First-principles data

Crystal & Case & Theory & Ground-state Bader charge of Se [e] \\
\hline
monoclinic gallium oxide & Se substitutional on O (SeO), charge +2, on the O site with 3 Ga at 1.84 to 1.94 Å, atom: Se with 1 O at 1.86 Å and 3 Ga at 2.35 to 2.68 Å, part of the defect & r2SCAN & -0.02 \\